Simulation summary

triclinic CuPuH2Cl8 in P-1, No. 2 by r2SCAN+rVV10 shifted to the HSE06 gap -> refractive index at 589 nm (at 48° from a) 1.84, refractive index at 589 nm (at 43° from a) 1.88, refractive index at 589 nm (at 12° from b) 2.01
hexagonal Sc2O2Se in P63/mmc, No. 194 by r2SCAN shifted to the HSE06 gap -> refractive index at 589 nm (across c) 2.61, refractive index at 589 nm (along c) 2.70
PbZrO3 in Cm by r2SCAN shifted to the HSE06 gap -> refractive index at 589 nm (at 42° from a) 2.36, refractive index at 589 nm (at 42° from c) 2.39, refractive index at 589 nm (along b) 2.40; vs observed: PbZrO3 (Pbam): refractive index = 2.16 (at 589 nm, least principal value)
Li4IrO5 in I4/m by r2SCAN shifted to the HSE06 gap -> refractive index at 589 nm (across c) 3.95, refractive index at 589 nm (along c) 3.76
tetragonal Rb2NbCl6 in I4/mmm, No. 139 by r2SCAN+rVV10 shifted to the HSE06 gap -> refractive index at 589 nm (across c) 1.86, refractive index at 589 nm (along c) 1.91
Bi2NpMoO8 in Cmmm by r2SCAN shifted to the HSE06 gap -> refractive index at 589 nm (along a) 2.87, refractive index at 589 nm (along b) 2.81, refractive index at 589 nm (along c) 2.87
CaAgCrCl6 in P-31c by r2SCAN+U shifted to the HSE06 gap -> refractive index at 589 nm (across c) 1.97, refractive index at 589 nm (along c) 1.96
monoclinic CaLa2HfO6 in P21/c, No. 14 by r2SCAN shifted to the HSE06 gap -> refractive index at 589 nm (nearly perpendicular to the ab plane) 1.98, refractive index at 589 nm (along b) 2.01, refractive index at 589 nm (at 10° from a) 2.02